DFT results

| compound | space group | theory | result |
|---|---|---|---|
| Pt5Cu6Ag | #65 | DFT-r2SCAN | imaginary part of the interband dielectric function at 3 eV 12; imaginary part of the interband dielectric function at 5 eV 5.3 |
| Ba5LaO6 | #12 | DFT-r2SCAN | imaginary part of the interband dielectric function at 0.5 eV 6.1; imaginary part of the interband dielectric function at 0.75 eV 1.2; imaginary part of the interband dielectric function at 1 eV 0.44; imaginary part of the interband dielectric function at 1.25 eV 0.25; imaginary part of the interband dielectric function at 1.5 eV 0.19; imaginary part of the interband dielectric function at 2 eV 0.11 |
| Ca2Au2InGa3 | #8 | DFT-r2SCAN | imaginary part of the interband dielectric function at 3 eV 15; imaginary part of the interband dielectric function at 5 eV 5.2 |
| LaSnS3 | #62 | DFT-r2SCAN | imaginary part of the interband dielectric function at 0.5 eV 12; imaginary part of the interband dielectric function at 0.75 eV 8.0; imaginary part of the interband dielectric function at 1 eV 4.7; imaginary part of the interband dielectric function at 1.25 eV 2.4; imaginary part of the interband dielectric function at 1.5 eV 2.2; imaginary part of the interband dielectric function at 2 eV 4.8 |
| TiV4Mo5 | #123 | DFT-r2SCAN | imaginary part of the interband dielectric function at 0.5 eV 80; imaginary part of the interband dielectric function at 0.75 eV 40; imaginary part of the interband dielectric function at 1 eV 27; imaginary part of the interband dielectric function at 1.25 eV 28; imaginary part of the interband dielectric function at 1.5 eV 29; imaginary part of the interband dielectric function at 2 eV 27 |
| La2Ir3Sn | #166 | DFT-r2SCAN | imaginary part of the interband dielectric function at 3 eV 15; imaginary part of the interband dielectric function at 5 eV 9.2 |
| Co4Be3B | #123 | DFT-r2SCAN | imaginary part of the interband dielectric function at 3 eV 14; imaginary part of the interband dielectric function at 5 eV 4.6 |
| Zr5Ge4 | P63/mcm | DFT-r2SCAN | imaginary part of the interband dielectric function at 3 eV 15; imaginary part of the interband dielectric function at 5 eV 13 |
| TiSnSe3 | #11 | r2SCAN+rVV10 | imaginary part of the interband dielectric function at 3 eV 11; imaginary part of the interband dielectric function at 5 eV 11 |
| Sc6Ru5In | Immm | DFT-r2SCAN | imaginary part of the interband dielectric function at 0.5 eV 81; imaginary part of the interband dielectric function at 0.75 eV 71; imaginary part of the interband dielectric function at 1 eV 35; imaginary part of the interband dielectric function at 1.25 eV 21; imaginary part of the interband dielectric function at 1.5 eV 17; imaginary part of the interband dielectric function at 2 eV 14 |
| Y5HfN6 | #12 | DFT-r2SCAN | imaginary part of the interband dielectric function at 0.5 eV 9.2; imaginary part of the interband dielectric function at 0.75 eV 2.0; imaginary part of the interband dielectric function at 1 eV 0.81; imaginary part of the interband dielectric function at 1.25 eV 0.40; imaginary part of the interband dielectric function at 1.5 eV 0.24; imaginary part of the interband dielectric function at 2 eV 0.10 |
| Zr5Sn2C3 | #166 | DFT-r2SCAN | imaginary part of the interband dielectric function at 0.5 eV 39; imaginary part of the interband dielectric function at 0.75 eV 28; imaginary part of the interband dielectric function at 1 eV 25; imaginary part of the interband dielectric function at 1.25 eV 22; imaginary part of the interband dielectric function at 1.5 eV 19; imaginary part of the interband dielectric function at 2 eV 18 |